Calculated properties

CsRbNiO2 (Cmcm) / PBEsol+SOC / largest spin moment on one atom 1.195 μB / largest orbital moment on one atom, in size 0.013 μB
trigonal Mn₂RuC₆N₆ (P3̄1m) / DFT (PBEsol) (remark: not the ground state) / largest spin moment on one atom 4.240 μB